Calculated properties

r2SCAN+rVV10 run on K2SiO3 [No. 63] finished: static dielectric constant = 6
DFT (r2SCAN) run on CaAgSb [Pnma] finished: static dielectric constant = 20
r2SCAN+rVV10 run on lithium beryllium bromide (LiBeBr3) [No. 15] finished: static dielectric constant = 8
DFT (r2SCAN) run on ordered Na1.5Li1.5ScF6 [No. 230] finished: static dielectric constant = 6